First-principles data

When cleavage of the ZnI–Br bond in gas-phase ZnBrI is calculated with B2GP-PLYP-D3(BJ)//ωB97X-D3(BJ) (remark: not checked against measurements), the 0 K bond dissociation energy is 3.74 eV.